First-principles data

| Compound | Symmetry | Case | Theory | Remark | log₁₀(N_vac/N_host) for a trapped I fraction of 0.5 at T = 100 °C | log₁₀(N_vac/N_host) for a trapped I fraction of 0.5 at T = 400 °C | log₁₀(N_vac/N_host) for a trapped I fraction of 0.5 at T = 800 °C |
|---|---|---|---|---|---|---|---|
| orthorhombic titanium silicide (TiSi₂) | No. 63 | I trapped at a vacancy of Si, energetically preferred site on the Si sublattice | RPBE on rescaled r2SCAN geometries | not checked against measurements; the lowest interstitial has a host atom off its site, which may take a high barrier to reach; the small cell strains the interstitial, raising its energy; includes the vacancy's move to another kind of site | -65.9 | -36.6 | -22.9 |